crystal, space group, method, maximum local moment m_max [Bohr magnetons], magnetization [T], energy of the lowest non-ferromagnetic order relative to the ferromagnetic state [meV per magnetic atom]
nickel metaphosphate, "C2/c, monoclinic", r2SCAN+U, 1.75, 0.00, -1